We ran hybrid DFT (HSE06) on AgNiCo3O8 in R-3m and found that its calculated minimum vertical gap between the valence and conduction bands is 1.79 eV.
We ran DFT (r2SCAN) on InNbO3 in Fd-3m and found that its net magnetization is 0.00 μB/atom.
We ran DFT (r2SCAN) on Fe8Ga in I4/mmm and found that its altermagnetic (AM) stabilisation energy ΔE = min(E_non-AM) − min(EAM) is -298.1 meV per magnetic atom.
We ran r²SCAN+U on PbTi2O5 in Pmmn and found that its bulk elastic modulus is 53 GPa.